DFT results

Ge2O3, freestanding sheet
functional: r2SCAN meta-GGA
IP: 6.26 eV

rhombohedral CuGdO2 [R-3m], (11-20)-oriented surface, thickness t = 3.6 Å
functional: DFT (PBEsol)
IP: 4.52 eV

rhombohedral Cd2Se3TeZn2 [R3m], (11-20)-oriented surface, thickness t = 8.4 Å
functional: DFT (PBEsol)
IP: 5.53 eV

trigonal Mg2P2Sr [P-3m1], (11-20)-oriented surface, thickness t = 8.6 Å
functional: HSE12s
IP: 4.68 eV